Calculated properties

According to RPBE//rev-vdW-DF2, splitting of chemisorbed CH$_2$CNH into adsorbed CH$_2$CN and a hydrogen adatom on Si-terminated TaSi$_2$(10$\bar{1}$2) (remark: not checked against measurements) has a ΔE$_r$ (each adsorbed species calculated separately) of 0.24 eV.